Q: What does DFT (r2SCAN) give for Ti₅Ni₆Cu (space group Immm)?
A: The mass density is 6.974 g/cm3, the average nearest-neighbor distance ⟨dNN⟩ is 2.492 angstrom, the cell parameter a is 4.164 angstrom, the lattice constant b is 6.048 angstrom, the c is 12.39 angstrom and the average Ni-site bond length (first coordination sphere) is 2.728 angstrom.

Q: What does DFT (r2SCAN) give for PtNiGe₂ (space group Pm) (+1.2% equibiaxial strain in (100))?
A: The volume is 15.1 Å^3/atom.